First-principles data

W(110) with 1/4 ML of substitutional Si in the topmost layer by r²SCAN+rVV10 (remark: the added element's arrangement is assumed) => d-band center of surface-layer W relative to the Fermi level -0.06 eV